{"formula": "tetragonal ScSiSe", "sg": "P4/nmm", "case": "spin-orbit: if heavy", "xc": "phonons alone in r2SCAN, at 300 K", "phonon-limited resistivity at 300 K in r2SCAN, with any correction for spin-orbit coupling [μΩ cm]": 23.93, "mean free path of electrons at 300 K in r2SCAN, with any correction for spin-orbit coupling [nm]": 7.0}
{"formula": "hexagonal RhSn", "sg": "P-62m", "case": "spin-orbit: if heavy", "xc": "the Boltzmann equation for a metal (on r2SCAN's electron-phonon coupling, with PBEsol's spin-orbit correction)", "phonon-limited resistivity at 300 K in r2SCAN, with any correction for spin-orbit coupling [μΩ cm]": 6.30, "phonon-limited resistivity at 300 K along the best direction in r2SCAN, with any correction for spin-orbit coupling [μΩ cm]": 2.31, "ratio of the highest to the lowest resistivity by direction in r2SCAN, with any correction for spin-orbit coupling": 20.14, "mean free path of electrons at 300 K in r2SCAN, with any correction for spin-orbit coupling [nm]": 25.5, "Drude lifetime of the electrons at 300 K [fs]": 27.7, "resistivity at 300 K of a square wire 8 nm wide in r2SCAN, with any correction for spin-orbit coupling [μΩ cm]": 4.7}
{"formula": "tetragonal Zr2N", "sg": "I4_1/amd", "case": "spin-orbit: if heavy", "xc": "phonons alone in r2SCAN, at 300 K", "phonon-limited resistivity at 300 K in r2SCAN, with any correction for spin-orbit coupling [μΩ cm]": 46.21, "mean free path of electrons at 300 K in r2SCAN, with any correction for spin-orbit coupling [nm]": 4.9}
{"formula": "hexagonal SrCo2Al9", "sg": "P6/mmm", "case": "spin-orbit: if heavy", "xc": "phonons alone in r2SCAN, at 300 K", "phonon-limited resistivity at 300 K in r2SCAN, with any correction for spin-orbit coupling [μΩ cm]": 12.15, "mean free path of electrons at 300 K in r2SCAN, with any correction for spin-orbit coupling [nm]": 28.0}
{"formula": "CaYNi2H6", "sg": "Fm-3m", "case": "spin-orbit: if heavy", "xc": "phonons alone in r2SCAN, at 300 K", "phonon-limited resistivity at 300 K in r2SCAN, with any correction for spin-orbit coupling [μΩ cm]": 10.76, "mean free path of electrons at 300 K in r2SCAN, with any correction for spin-orbit coupling [nm]": 17.3}